{"formula": "α-quartz SiO2(0001) with 9.7 geminal silanols per nm², after replacing 9.7 OH per nm² by F", "case": "reaction OH(surface) + HF(g) → F(surface) + H2O(g), 1.44 nm² cell", "xc": "RPBE//r²SCAN+rVV10", "remark": "not checked against measurements", "integral reaction energy at this coverage, averaged from zero coverage [eV]": -0.30, "incremental reaction energy, averaged from 6.3 per nm² up to this coverage [eV]": -0.31}
{"formula": "low-density amorphous structure of InGaZnO4 at 5.53 grams per cubic centimetre", "case": "O atom (bonded to 1 In, 1 Ga and 1 Zn; to 2 In, 1 Ga and 1 Zn without the defect; 2.95 Å from the defect) at an O vacancy (charge 0; the missing O was bonded to 1 In and 2 Ga; nearest metals Ga at 1.6 Å, In at 1.7 Å, Ga at 2.5 Å, Zn at 3.0 Å and Ga at 3.5 Å)", "xc": "r²SCAN", "remark": "such values missed their lab check; a learned potential made the glass", "¹⁷O C_Q [MHz]": 3.66, "EFG asymmetry parameter η": 0.42}
{"formula": "one Mo atom on unsupported 1H-MoS2 monolayer with three S columns removed around a single ring", "xc": "HSE06+rVV10 on r²SCAN+rVV10 geometries", "remark": "not checked against measurements; leaving the opening costs more", "out-of-plane migration barrier through the layer from the landing site [eV]": 1.89}
{"formula": "antipolar orthorhombic (Pbca) ZrO2 with Ge on 18.8% of the cation sites", "case": "stress-free, one quasi-random Zr26Ge6O64 cell", "xc": "r²SCAN+rVV10", "ECN of Ge": 5.3, "average bond length of Ge [Å]": 1.888, "ECN of Zr": 6.6, "average bond length of Zr [Å]": 2.143, "ECN of O": 3.0, "average bond length of O [Å]": 2.074}
{"formula": "polar orthorhombic (Pca21) ZrO2 with Ge on 6.25% of the cation sites", "case": "clamped to the polar phase's (111) plane at 0% biaxial strain, in its own lowest orientation, one quasi-random Zr30Ge2O64 cell", "xc": "PBEsol", "remark": "not checked against measurements", "energy relative to the polar orthorhombic Pca2_1 film [meV per formula unit]": 0.0}
{"formula": "O-vacancy defect near the interface of an amorphous Al2O3 film on amorphous SiO2", "case": "5.9 Å into the amorphous SiO2 from interface 1, at a site bonded to 2 Si", "xc": "HSE06", "remark": "one site in one model; this method missed its lab check", "a_iso (29Si, atom with the most spin, q = -1) [MHz]": -1039.3}
{"formula": "amorphous mixed oxide of indium, gallium and zinc in the atomic proportions 3:1:2", "case": "O atom (bonded to 1 In and 3 Zn; to 1 In and 2 Zn without the defect; 2.58 Å from the defect) at an O vacancy holding one H (charge +1; as H on metal; the missing O was bonded to 2 In and 2 Zn; nearest metals Zn at 1.8 Å, In at 2.1 Å, In at 2.5 Å, Zn at 2.6 Å and In at 3.1 Å)", "xc": "r²SCAN", "remark": "such values missed their lab check; a learned potential made the glass", "¹⁷O C_Q [MHz]": -3.39, "EFG asymmetry parameter η": 0.80}
{"formula": "Cd + Lu system (two neutral atoms in free space)", "case": "lowest electronic state found, spin-unrestricted", "xc": "scalar-relativistic r²SCAN", "2M_S at R = 1.5 Å": 3, "2M_S at R = 1.6 Å": 3, "2M_S at R = 1.8 Å": 3, "2M_S at R = 2 Å": 3, "2M_S at R = 2.6 Å": 1, "2M_S at R = 2.8 Å": 1}
{"formula": "(0001)-oriented wurtzite-phase ZnO, surface-hydroxylated to 5.6 bridging OH groups/nm²", "case": "S atom (in C2H5S; bonded to C, and to 2 Zn of the surface) of the adsorbed product of the step OH* + EtSH → SEt* + H2O, coverage 0.92 per nm²", "xc": "HSE06 ΔSCF on r²SCAN+rVV10 geometries", "remark": "its lab check passed, but had no case like this; the slab has an unscreened polarization field; the slab's own field lowers the top's lines by roughly 0.2 eV against the substrate's; the product may have lower forms", "S 2p3/2 XPS peak position on a binding-energy scale zeroed at the adsorbate-free surface's vacuum level and calibrated with one measured line [eV]": 165.41}
{"formula": "Ru(0001), with a quarter layer of O in hcp hollows (2×2)", "xc": "r²SCAN+rVV10", "work function Φ [eV]": 5.29}
{"formula": "wurtzite GaN", "sg": "P63mc", "case": "Mn on Ga's site next to interstitial H, charge +1, Cs symmetry, local vibrational mode: the 3rd highest of 4", "xc": "RPBE at r²SCAN's lattice", "remark": "may lie within the host's longitudinal optical band", "harmonic vibrational wavenumber [cm-1]": 753}
{"formula": "clean Mo(110)", "case": "C atom (bonded to 3 H and Si; one of 3 alike) of intact adsorbed SiMe3(OEt), coverage 0.89 per nm²", "xc": "r²SCAN ΔSCF on r²SCAN+rVV10 geometries", "remark": "not checked against measurements; the hole is probably overscreened in this small cell; a charge-transfer final state, so the main line may lie higher", "core-level C 1s binding-energy shift (relative to C bonded to 3 H and Si in gaseous SiMe3(OEt), after adding the adsorbate-free surface's work function) [eV]": 0.31, "final-state (screening) part of the C 1s shift (relative to C bonded to 3 H and Si in gaseous SiMe3(OEt), after adding the adsorbate-free surface's work function) [eV]": -1.34}
{"formula": "aqueous-phase [MoO2(C9H6NO)(OH)(H2O)]", "case": "octahedral, singlet, ligand bound by 1 phenolic O and 1 ring N; ligand, in any protonation state: 8-hydroxyquinolinate", "xc": "B3LYP-D4/C-PCM with 12 explicit outer waters", "mean bond length from Mo to the ligand's phenolic O [Å]": 2.028, "average Mo–N bond distance to the ligand ring [Å]": 2.329, "Mo–oxo bond length (avg.) [Å]": 1.716, "mean Mo–OH bond distance [Å]": 1.881, "mean molybdenum–oxygen distance for inner-sphere water ligands [Å]": 2.360, "H-bond count with outer waters (solute as donor)": 3}
{"formula": "amorphous HfO2 surface with an OH density of 6.7 nm⁻²", "case": "reaction HfCl4 → HfCl3* + Cl* at a full inhibitor layer of butylamine (bound by BuNH2 + OH* → C4H10N* + H2O; 4.2 per nm²), less one molecule per cell,, 1.19 nm² cell", "xc": "rev-vdW-DF2//r²SCAN+rVV10", "remark": "not checked against measurements; an unconfirmed saddle; one patch of a glass that a learned potential made", "saddle-point energy relative to the isolated reactants [eV]": -1.52, "activation energy E_a referenced to the adsorbed state [eV]": 0.19, "shift of the transition-state energy by the inhibitor, inhibited less uninhibited surface, each at its best site [eV]": 0.24}
{"formula": "Si(100)-(2×1), with one NH2 and one H on each dimer, and every NH2 on the same side of the row", "case": "Cl atom (bonded to B; one of 3 alike) of intact adsorbed BCl3, coverage 0.85 per nm²", "xc": "r²SCAN ΔSCF on r²SCAN+rVV10 geometries", "remark": "not checked against measurements", "E_B(Cl 2p3/2) − E_B(Cl 2p3/2, Cl bonded to B in BCl3 gas) [eV]": -3.42, "initial-state contribution to the chlorine 2p3/2 chemical shift from chlorine bonded to boron in BCl3 vapour [eV]": -1.55, "final-state relaxation contribution to the Cl 2p3/2 chemical shift from chlorine bonded to boron in the free BCl3 molecule [eV]": -1.87}
{"formula": "gas-phase dissociative ionization e⁻ + InMe2(CH2tBu) → InMe2 + CH2tBu⁺ (rearranged) + 2 e⁻", "xc": "ωB97M-V//ωB97X-D3(BJ)", "remark": "not checked against measurements", "thermochemical threshold at 0 K [eV]": 9.02}
{"formula": "F⁻-induced Si–N scission of Si(OSiH3)2(OH)-NHSiH3 (SiON cluster model) in water", "case": "3 further explicit waters, etchant at 1 mol/L, associative path", "xc": "ωB97M-V/C-PCM//B3LYP-D4", "remark": "this method missed its lab check; the change with temperature is unreliable; ωB97M-V's Si-N barriers are far below those from measured etch rates", "log10(k_Eyring/s⁻¹) per bond at 80 °C with 1 mol/L etchant": 1.9}
{"formula": "reaction of the OH⁻ anion with Si(OH)3–OSiF3 (model compound for SiO2) that cleaves the Si–O linkage in water", "case": "3 further explicit waters, etchant at 1 mol/L, an alternative to the lowest path found, associative path", "xc": "PBE0-D3(BJ)/SMD//B3LYP-D4", "remark": "this method missed its lab check", "Gibbs free energy barrier at 25 °C (largest rise from the reactants or any preceding minimum) [kJ mol⁻¹]": 67.5}
{"formula": "baddeleyite (ZrO2)", "case": "iron substitutional on zirconium (FeZr), charge +2, spin 3, about C1 symmetry, nucleus: Zr with 7 O at 2.04 to 2.28 Å, 3.13 Å from the atom with the most spin", "xc": "PBEsol on HSE06 geometries", "remark": "not checked against measurements; not a gapped ground state in this method", "⁹¹Zr quadrupole coupling constant C_Q [MHz]": -21.7}
{"formula": "O-vacancy defect near the interface of an amorphous Al2O3 film on amorphous In3GaZn2O8", "case": "4.2 Å into the amorphous In3GaZn2O8 from interface 2, at a site bonded to 3 In, Fermi level at the VBM of amorphous In3GaZn2O8, against O2 molecules", "xc": "HSE06", "remark": "one site in one model; not checked against measurements", "defect formation energy E_f for q = +1 [eV]": 1.45, "defect formation energy E_f for q = 0 [eV]": 3.42}
{"formula": "polar orthorhombic (Pca21) HfO2 with Ba on 3.12% of the cation sites and compensating vacancies on 1.56% of the O sites", "case": "clamped to the polar phase's (111) plane at -1% biaxial strain, in its own lowest orientation, one quasi-random Hf31BaO63 cell", "xc": "r²SCAN+rVV10", "remark": "not checked against measurements", "pseudocubic short-axis length [Å]": 5.000, "pseudocubic lattice parameter b_pc, with a_pc ≤ b_pc ≤ c_pc [Å]": 5.049, "largest pseudocubic lattice parameter [Å]": 5.230}
{"formula": "amorphous In-Ga-Zn oxide (In:Ga:Zn = 1:1:2)", "case": "O atom (bonded to 1 In and 3 Zn; 3.66 Å from the defect) at an O vacancy holding two H (charge +2; as one H on metal and a hydroxyl; the missing O was bonded to 3 In and 1 Zn; nearest metals Zn at 1.9 Å, In at 2.0 Å, In at 2.3 Å, In at 2.9 Å and Zn at 3.7 Å)", "xc": "LAK on r²SCAN geometries", "remark": "such values missed their lab check; a learned potential made the glass", "¹⁷O C_Q [MHz]": 1.80}
{"formula": "Se + La system (two neutral atoms in free space)", "case": "lowest electronic state found, head-on collision, by centre-of-mass energy", "xc": "scalar-relativistic PBE0", "remark": "not checked against measurements", "closest-approach distance at 1 eV [Å]": 1.906, "closest-approach distance at 3 eV [Å]": 1.850, "closest-approach distance at 10 eV [Å]": 1.711, "closest-approach distance at 30 eV [Å]": 1.503, "closest-approach distance at 100 eV [Å]": 1.208, "closest-approach distance at 300 eV [Å]": 0.932}
{"formula": "transformation of Ge(OH)3(OGeF(OH)2) into GeF(OH)2(OOH) and Ge(OH)4 by reaction with H2O2 under aqueous conditions", "case": "undissociated molecules at 1 mol/L in pure water, no explicit solvent", "xc": "ωB97M-V/SMD//B3LYP-D4", "remark": "checked against only a few measurements", "Gibbs free energy of reaction at 25 °C [kJ mol⁻¹]": 18.6, "electronic reaction energy [kJ mol⁻¹]": 26.9}
{"formula": "the reaction cyclo[C(CH2CH3)(SiI3)CHCHCHCH]* → cyclo[C(CH2CH3)(SiI2)CHCHCHCH]* + I* on Ni/Si-terminated NiSi(111)", "xc": "rev-vdW-DF2", "remark": "the barrier may be too low, as DFT didn't follow the whole path", "TS Si···I distance (bond cleavage) [Å]": 3.04, "modulus of the imaginary harmonic frequency of the transition structure on a rigid slab [cm-1]": 16, "Bader charge on the adsorbate in the transition state (net) [e]": -1.29, "zero-point energy contribution to the forward activation barrier [eV]": -0.02}
{"formula": "wurtzite AlN with La on 33.3% of the cation sites", "case": "(0001) film at +2% biaxial strain, one quasi-random Al32La16N48 cell", "xc": "HSE06 on r²SCAN+rVV10 geometries", "remark": "this method missed its lab check", "calculated VBM–CBM gap (counting any defect levels) [eV]": 2.84}
{"formula": "α-Al2O3", "sg": "R-3c", "case": "iron substitutional on aluminum (FeAl), charge 0, spin 5/2, about C3 symmetry, nucleus: O with 3 Al at 1.85 to 1.97 Å and 1 Fe at 2.07 Å, 2.07 Å from the atom with the most spin, mean of 3 alike", "xc": "r²SCAN on HSE06 geometries", "nuclear quadrupole coupling constant of ¹⁷O [MHz]": 2.27, "Voronoi spin population of the atom [electrons]": 0.098}
{"formula": "amorphous Ta2O5 with 4.7 OH per nm²", "case": "reaction O-H* + HfCl4 → O-HfCl3* + HCl at a full inhibitor layer of (dimethylamino)trimethylsilane (bound by SiMe3(NMe2) + H* → SiC3H9* + C2H7N; 3.9 per nm²), 1.27 nm² cell, gas at 10 Pa", "xc": "transition-state theory on ωB97M-V//r²SCAN+rVV10", "remark": "not checked against measurements; a higher saddle may lie on the way; an unconfirmed saddle; one patch of a glass that a learned potential made; the slab has a lower form; with estimated vibrations", "log10(k/s⁻¹) from the adsorbed state at 250 °C": -12.0}
{"formula": "amorphous mixed oxide of indium, gallium and zinc in the atomic proportions 1:3:2", "case": "O atom (bonded to 2 In and 2 Ga; 3.56 Å from the defect) at an O vacancy holding one H (charge +1; as H on metal; the missing O was bonded to 2 In, 1 Ga and 1 Zn; nearest metals In at 2.1 Å, In at 2.2 Å, Ga at 2.2 Å, Zn at 2.6 Å and Zn at 3.6 Å)", "xc": "LAK on r²SCAN geometries", "remark": "such values missed their lab check; a learned potential made the glass", "¹⁷O C_Q [MHz]": 2.70}
{"formula": "O vacancy in a stack of orthorhombic Hf0.5Zr0.5O2 between TiN(111) electrodes", "case": "3.6 Å from the electrode's outer plane at interface 2, in the orthorhombic Hf0.5Zr0.5O2, at a site bonded to 2 Hf + 1 Zr, 6.3×10¹³ per cm²", "xc": "LAK", "remark": "one site in one model; the oxide holds a little charge at the Fermi level; only its sign was checked against measurements", "electron barrier shift (positive for an increase in effective work function) [eV]": 0.06}
{"formula": "loss of one H atom from adsorbed CHC to the N/Ti-terminated TiN(100) surface, leaving C2* and H*", "xc": "r²SCAN+rVV10//rev-vdW-DF2", "remark": "the same calculation in rev-vdW-DF2 missed its lab check", "forward barrier E_a,fwd, referenced to the adsorbed reactant [eV]": 2.08}
{"formula": "CH3CH(a) → CH3C(a) + H(a) on the (110) face of CsCl-prototype RuSi terminated by both Ru and Si", "xc": "optB88-vdW//rev-vdW-DF2", "remark": "not checked against measurements", "ΔE_r (each adsorbed species calculated separately) [eV]": -0.15}